* Ag2 Ge1 Hg1 S2 Te2 (Fmm2, #42): HSE06 (remark: doubtful) computed E_gap 0.47 eV
* ordered W0.5Mo0.5Al (Cmmm, #65): PET-OMAD-S (machine-learned potential) frequency of the lowest Γ-point optical mode (negative values denote imaginary frequencies) -53.19 cm-1
* Sn1 Sr1 Te2 (Cm, #8): LDA direction-averaged hole mass mh (harmonic mean) 0.220 m_0
* Cd2 O8 Zr3 (C2/m, #12), -0.8% uniaxial strain along [001]: PBEsol strain energy Es 0.499 meV atom⁻¹, applied uniaxial stress (σ > 0 for tension) -1.394 GPa
* Ir1 Li1 Te2 (P-3m1, #164): r2SCAN frequency of the lowest Γ-point optical mode (negative values denote imaginary frequencies) 146.8 cm-1
* Br6 Cu2 Ti1 (R-3, #148): PBEsol computed E_gap 0.56 eV
* Ag1 Cd2 Ga1 Se4 (I-42m, #121): LDA (remark: doubtful: the gap is so narrow that the bands may be inverted) direction-averaged hole mass mh (harmonic mean) 0.076 m_0
* Ga2 O1 Sc6 (Fm-3m, #225): PBEsol near-Fermi-level density of states (DOS, window half-width ≈ 0.2 eV) 0.971 states/eV per atom, shear modulus (VRH average) 48.60 GPa, VRH Young's modulus 122.9 GPa, elastic stiffness c11 138.5 GPa, elastic stiffness c12 61.13 GPa, elastic stiffness c44 56.63 GPa